A (11$\bar{2}$0)-oriented surface of CoAg (#166) (film thickness 5.3 Å) was studied in EAM (force field), where its specific surface energy equals 1.34 J/m2.